Simulation summary

Li2NiMn3O8 [R-3m], double counting: following, kelvin: 600; PBEsol+DMFT at 600 K; share of the density of states projected onto magnetic ions at the poorer gap edge in dynamical mean-field theory (0 if there is no gap or a wide band sets it) 17 %